DFT results

WCrO3F3 [R3, No. 146] by r2SCAN+U -> G-modulus 52.5 GPa, elastic modulus 103 GPa
NiNaF4 [Immm, No. 71] by r2SCAN+U -> mass density 3.45 g/cm^3, E_hull (compound itself excluded from the hull) 57 meV/atom
copper iron selenide (CuFeSe2) [R3m, No. 160] by HSE06 -> theoretical direct gap E_g^dir 0.51 eV
Cs2Cr3S4 [Cm] by r2SCAN -> mass density 3.71 g/cm^3, E_hull (compound itself excluded from the hull) -23 meV/atom, cohesion energy 3.74 eV/atom
Al2InAu2 [P-3m1, No. 164] by r2SCAN -> net magnetic moment μ 0.0 μ_B/atom
FeMnTa2 [P4/mmm, No. 123] by r2SCAN -> magnetisation μ_0M computed with the r²SCAN functional 0.18 T
Ba11Ta4V4O31 [R-3m] by HSE06 -> theoretical electronic band gap 4.6 eV
cesium hexafluoronickelate(IV) (Cs2NiF6) [Fm-3m, No. 225] by G₀W₀@r2SCAN (with r2SCAN's spin-orbit coupling added) -> theoretical min. direct gap (G0W0, incl. SOC) 5.91 eV, theoretical difference between the direct and fundamental band gaps (G0W0+SOC) 0.06 eV
U2CuP3S [P4/nmm] by r2SCAN -> max. atomic moment 2.22 μ_B, unsigned degree of spin polarisation at E_F 0.0 %
ZnHg2Te2Cl2 [I212121, No. 24] by r2SCAN+rVV10 -> ΔH_f -0.7 eV/atom
AlLuSr2O5 [Ima2, No. 46] by HSE06 -> theoretical direct gap E_g^dir 4.14 eV
Pt2RbSe3 [R-3m, No. 166] by PBE -> average volume per atom 33 A^3/atom